Compound & Symmetry & Functional & Calculated bandgap [eV] \\
\hline
tetragonal MgLaPd₂Al & I4̄m2, No. 119 & HSEsol & 0.00 \\